First-principles data

tetragonal Hf3RuPd2 (110) (P4/mmm, no. 123), film 6.8 angstroms in thickness; DFT (r2SCAN); average nearest-neighbor distance ⟨d_NN⟩ 2.729 angstrom; film thickness t from the outermost nuclear positions 4.692 angstrom; minimum interatomic distance 2.650 angstrom
monoclinic ordered In0.375Ga0.375Al0.25Sb (Cm, no. 8), silicon dopant on a gallium site (site 1 of 3), 1 out of 9; hybrid DFT (HSE06); calculated HOMO-LUMO energy gap ΔE_HL 0.000 eV
Pt3TeS5, sheet; hybrid DFT (HSE06); calculated largest gap near E_F 1.834 eV; calculated HOMO-LUMO energy gap ΔE_HL 1.834 eV
monoclinic Bi2InSe4I (C2/m, no. 12), neutral missing selenium atom (next to 2 Bi and 1 In), supercell size: 24 atoms, reference: pure elements; WC (remark: doubtful: it includes the strain energy of another functional's geometry); formation energy E_f 1.8 eV